First-principles data

With r2SCAN ΔSCF, we obtain for a Mg–S defect pair (Mg(Ga)–S(O)) in monoclinic Ga2O3 (charge +3, on the O site with 3 Ga at 1.84 to 1.94 Å and the Ga site with 6 O at 1.94 to 2.07 Å, atom: Mg with 5 O at 1.93 to 2.20 Å and 1 S at 2.50 Å, part of the defect) (remark: such values missed their lab check, which had only other elements; the frozen core may make Mg's shifts 10 to 20% too large) a Mg 2p core-level shift with respect to Mg_Ga in the -1 charge state of 2.09 eV, an initial-state contribution to the Mg 2p core-level shift relative to substitutional Mg on the Ga site in charge state -1 of 2.17 eV and a final-state component of the Mg 2p CLS (vs. Mg_Ga with q = -1) of -0.08 eV.